{"formula": "TlZn₂NpBr₈", "sg": "R-3", "xc": "r²SCAN+rVV10", "ΔHf [eV per atom]": -1.25}
{"formula": "Pb₄ScTa₃O₁₃", "sg": "R3m", "xc": "r2SCAN", "ΔHf [eV per atom]": -2.57}